B2V3 (space group P4/mbm, No. 127), interstitial H atom (H_i)
functional: LDA
binding energy of one added H atom: 0.30 eV
volume that one added H atom takes up: 1.9 Å³
change of the cell's net moment with one H atom added: 0.00 μB

Ag2Ga (space group P-62m), interstitial H
functional: MS2
remark: in a cell of 18 atoms
binding energy of one added H atom: -1.22 eV
volume that one added H atom takes up: 6.8 Å³

CuN2Zr4 (space group Cmcm, No. 63), interstitial H atom (H_i)
functional: r²SCAN
binding energy of one added H atom: 0.95 eV
volume that one added H atom takes up: 1.1 Å³
change of the cell's net moment with one H atom added: 0.00 μB

Ir3Si2 (space group P-3m1), interstitial H
functional: r²SCAN
binding energy of one added H atom: -0.80 eV
volume that one added H atom takes up: 2.2 Å³
change of the cell's net moment with one H atom added: 0.00 μB